Computed values

Formula & Symmetry & Functional & Atomic volume [A^3/atom] \\
\hline
monoclinic ordered Ta₁.₅Nb₀.₅O₅ & Pm & SevenNet-0 (machine-learned potential) & 18.6 \\
rhombohedral KLiNb₂O₆ & R3 & GGA-PBE & 13.1 \\